Simulation summary

Within DFT-PBE, 1T-lithium titanium disulfide (No. 164) is found to have a density of states within about 0.2 eV of the Fermi energy of 0.493 states/eV per atom and an average Fermi velocity of 3.834 10⁵ m/s.

Within AM05, TaHfSr₂O₆ (No. 87) is found to have a density of states within about 0.2 eV of the Fermi energy of 0.207 states/eV per atom.

MgAg₂Sc (No. 225) (biaxially strained by -3.6% in the (110) plane) was studied in PW91, where its density of states within about 0.2 eV of the Fermi energy equals 0.656 states/eV per atom and its average Fermi velocity equals 5.061 10⁵ m/s.

Within DFT (r2SCAN), HfZrC₂ (No. 166) is found to have a density of states within about 0.2 eV of the Fermi energy of 0.127 states/eV per atom.

Within DFT-PBE, WP₂ (tungsten diphosphide) (No. 36) (uniaxial [100] strain of -1.2%) is found to have a density of states within about 0.2 eV of the Fermi energy of 0.170 states/eV per atom.

Within MS2, MoSbF (P-6m2) (on the lattice of MoAsF) is found to have a density of states within about 0.2 eV of the Fermi energy of 0.794 states/eV per atom, an electron spin polarization in an energy window around EF of 28.62 % and a maximum local spin moment of 0.205 Bohr magnetons.

Ru₃Si₂ (No. 187) (in the Ru₃Ge₂ lattice) was studied in r2SCAN+rVV10, where its density of states within about 0.2 eV of the Fermi energy equals 1.014 states/eV per atom.

Within rSCAN, Au₂Li (No. 164) (biaxially strained by +1.2% in the (0001) plane) is found to have a density of states within about 0.2 eV of the Fermi energy of 0.240 states/eV per atom and an average Fermi velocity of 12.53 10⁵ m/s.

NiCu3 (R-3m) was studied in revTPSS, where its density of states within about 0.2 eV of the Fermi energy equals 0.506 states/eV per atom and its average Fermi velocity equals 5.520 10⁵ m/s.

Within DFT-PBE, Mo₃W₂Ta (No. 6) (uniaxial [100] strain of +1.5%) is found to have a density of states within about 0.2 eV of the Fermi energy of 0.447 states/eV per atom.

NbFePb₂O₆ (No. 123) (+1.6% biaxial strain parallel to (001), zero out-of-plane strain) was studied in SCAN, where its density of states within about 0.2 eV of the Fermi energy equals 0.098 states/eV per atom, its electron spin polarization in an energy window around EF equals -59.62 % and its maximum local spin moment equals 4.130 Bohr magnetons. In the lab, unstrained PbFe0.5Nb0.5O3 (alloy, rhombohedral perovskite, R3) shows an ordered moment of 0.8 μB (polycrystal, for Fe, 77 K, neutron diffraction).

Within DFT-PBEsol, hexagonal close-packed niobium is found to have a density of states within about 0.2 eV of the Fermi energy of 1.379 states/eV per atom, an average Fermi velocity of 4.651 10⁵ m/s and an E − E_bcc of 314.2 meV atom⁻¹.

Within DFT-PBE, Sn₅C₃Ge₂ (No. 160) is found to have a density of states within about 0.2 eV of the Fermi energy of 0.215 states/eV per atom.

NaSb₂ (No. 227) (in the NaBi₂ lattice) was studied in PBEsol+D3(BJ) (remark: doubtful), where its density of states within about 0.2 eV of the Fermi energy equals 0.361 states/eV per atom.

Within WC, Hg₂O (mercury(I) oxide) (No. 224) (in the Ag₂O lattice) is found to have a density of states within about 0.2 eV of the Fermi energy of 0.211 states/eV per atom.

Within DFT (r2SCAN), NbHf₂TaGe₄ (No. 47) (in the TaHf₂NbSi₄ lattice) is found to have a density of states within about 0.2 eV of the Fermi energy of 0.386 states/eV per atom.

Ru₃NbAl₂ (No. 123) was studied in DFT-PBE, where its density of states within about 0.2 eV of the Fermi energy equals 0.402 states/eV per atom.

Within DFT-PBE, SnBeTe2 (R-3m) (at 3 GPa) is found to have a density of states within about 0.2 eV of the Fermi energy of 0.276 states/eV per atom and an average Fermi velocity of 7.272 10⁵ m/s.

Within DFT-PBEsol, Bi2SbS3 (P-3m1) (on the lattice of Bi2SbSe3) is found to have a density of states within about 0.2 eV of the Fermi energy of 0.584 states/eV per atom.

PdPt₃ (No. 65) was studied in DFT (LDA), where its density of states within about 0.2 eV of the Fermi energy equals 1.809 states/eV per atom.

Within DFT-PBE, Ta2Nb3CN4 (I4/mmm) is found to have a density of states within about 0.2 eV of the Fermi energy of 0.420 states/eV per atom.

Within DFT-PBE, Co2Cu (I4/mcm) (at 6 GPa) is found to have a density of states within about 0.2 eV of the Fermi energy of 1.108 states/eV per atom, an electron spin polarization in an energy window around EF of -71.31 % and a maximum local spin moment of 1.678 Bohr magnetons.

Within DFT-PBE, Pt₂AgTi (No. 123) is found to have a density of states within about 0.2 eV of the Fermi energy of 1.059 states/eV per atom, an average Fermi velocity of 2.158 10⁵ m/s, an electron spin polarization in an energy window around EF of 52.17 % and a maximum local spin moment of 0.459 Bohr magnetons.

Within DFT-PBEsol, A15 PtNb₃ (at a pressure of 6 GPa) is found to have a density of states within about 0.2 eV of the Fermi energy of 1.169 states/eV per atom.

Pt₄SiGe₃ (No. 6) (biaxially strained by +2% in the (100) plane) was studied in optB88-vdW, where its density of states within about 0.2 eV of the Fermi energy equals 0.331 states/eV per atom, its energy difference ΔE with respect to the unstrained lattice equals 6.997 meV atom⁻¹ and its mean in-plane normal stress in the tension-positive convention equals 3.074 GPa.

Within DFT (LDA), SnSrAu₂O₄ (No. 164) (biaxially strained by +1.2% in the (101̄0) plane) (remark: doubtful: the average over energy may be far from the value at the Fermi level itself, and can even change the other way) is found to have a density of states within about 0.2 eV of the Fermi energy of 0.684 states/eV per atom.

MnAg₂GeSe₄ (No. 121) was studied in DFT-PBEsol (remark: not the ground state; doubtful), where its density of states within about 0.2 eV of the Fermi energy equals 0.034 states/eV per atom and its electron spin polarization in an energy window around EF equals 47.50 %.

Within LAK, Al₄Ni₃ (No. 166) is found to have a density of states within about 0.2 eV of the Fermi energy of 0.545 states/eV per atom.

Within DFT-PBEsol, ZrHf (No. 8) is found to have a density of states within about 0.2 eV of the Fermi energy of 0.910 states/eV per atom.

BaCoHfO4 (I4mm) was studied in DFT-PBEsol, where its density of states within about 0.2 eV of the Fermi energy equals 0.377 states/eV per atom, its electron spin polarization in an energy window around EF equals -69.96 % and its maximum local spin moment equals 1.260 Bohr magnetons.

Within DFT (r2SCAN), Ni4N (Pm-3m) is found to have a density of states within about 0.2 eV of the Fermi energy of 1.407 states/eV per atom, an electron spin polarization in an energy window around EF of -72.84 % and a maximum local spin moment of 0.822 Bohr magnetons.

Within WC, α-ditungsten carbide (No. 164) is found to have a density of states within about 0.2 eV of the Fermi energy of 0.467 states/eV per atom and an average Fermi velocity of 6.900 10⁵ m/s.